Computed values

When atomic O adsorbed on TiN(111), with a full layer of O in the places of the next N, and H on one O in three (surface coverage 1.08 /nm²) is calculated with r2SCAN+rVV10 (remark: an idealized termination; a bond of the surface opens), the surface deformation energy is 2.95 eV, the interaction energy of the deformed adsorbate and surface is -9.23 eV, the nonlocal dispersion contribution to the adsorption energy is 0.05 eV, the change in zero-point energy upon adsorption is 0.08 eV and the maximum adsorbate vibrational wavenumber (harmonic approximation) is 672 1/cm. When NH3 on unpassivated Si(111) (2×2) with adatoms and rest atoms (adsorbed as the whole molecule, 0.65 per square nanometre) is calculated with r2SCAN+rVV10, the surface deformation energy is 0.08 eV, the molecular deformation energy on adsorption is 0.01 eV, the interaction energy of the deformed adsorbate and surface is -0.97 eV, the nonlocal dispersion contribution to the adsorption energy is -0.09 eV, the change in zero-point energy upon adsorption is 0.11 eV and the maximum adsorbate vibrational wavenumber (harmonic approximation) is 3532 1/cm. We ran r2SCAN+rVV10 on pyridine adsorbed on bare hexagonal La2O3(0001) (coverage 0.83 per nm², intact) and found that its surface deformation energy is 0.21 eV, its molecular deformation energy on adsorption is 0.00 eV, its interaction energy of the deformed adsorbate and surface is -1.06 eV and its nonlocal dispersion contribution to the adsorption energy is -0.40 eV. We ran r2SCAN+rVV10 on N2H4 on amorphous SiO2 with 4.1 Si-CH3 groups/nm² (adsorbed as the whole molecule, 0.69 per square nanometre) (remark: one small patch, and a learned potential made the glass) and found that its surface deformation energy is 0.02 eV, its molecular deformation energy on adsorption is 0.00 eV, its interaction energy of the deformed adsorbate and surface is -0.55 eV, its nonlocal dispersion contribution to the adsorption energy is -0.21 eV, its change in zero-point energy upon adsorption is 0.04 eV and its maximum adsorbate vibrational wavenumber (harmonic approximation) is 3536 1/cm. When Pt(MeCp)Me3 adsorbed on bare bixbyite Y2O3(111) (coverage 0.52 per nm², intact) is calculated with r2SCAN+rVV10 (remark: partly dissociated, with a bond stretched by over 18%), the surface deformation energy is 0.81 eV, the molecular deformation energy on adsorption is 3.31 eV, the interaction energy of the deformed adsorbate and surface is -5.60 eV and the nonlocal dispersion contribution to the adsorption energy is -0.69 eV. When CH4 adsorbed on bare Cu(111) (coverage 1.14 per nm², intact) is calculated with r2SCAN+rVV10, the surface deformation energy is 0.00 eV, the molecular deformation energy on adsorption is 0.00 eV, the interaction energy of the deformed adsorbate and surface is -0.16 eV, the nonlocal dispersion contribution to the adsorption energy is -0.11 eV, the change in zero-point energy upon adsorption is 0.01 eV and the maximum adsorbate vibrational wavenumber (harmonic approximation) is 3132 1/cm. When HF adsorbed on Ge(100)-(2×1), with one Cl on each dimer atom (coverage 0.78 per nm², intact) is calculated with r2SCAN+rVV10, the surface deformation energy is 0.03 eV, the molecular deformation energy on adsorption is 0.02 eV, the interaction energy of the deformed adsorbate and surface is -0.50 eV, the nonlocal dispersion contribution to the adsorption energy is -0.12 eV, the change in zero-point energy upon adsorption is 0.05 eV and the maximum adsorbate vibrational wavenumber (harmonic approximation) is 3625 1/cm. We ran r2SCAN+rVV10 on H2S adsorption on the pristine 2×1 diamond(100) surface with symmetric dimers (adsorbed as the whole molecule, 0.99 per square nanometre) (remark: a lower magnetic state wasn't used; at best metastable, as a reacted form is lower in r2SCAN+rVV10) and found that its surface deformation energy is 0.01 eV, its molecular deformation energy on adsorption is 0.00 eV, its interaction energy of the deformed adsorbate and surface is -0.31 eV, its nonlocal dispersion contribution to the adsorption energy is -0.17 eV, its change in zero-point energy upon adsorption is 0.03 eV and its maximum adsorbate vibrational wavenumber (harmonic approximation) is 2691 1/cm.